DFT results

When CeSmN2 (R-3m) is calculated with r²SCAN, for its lowest face, the surface energy is 0.95 J/m² and the work function is 1.75 eV.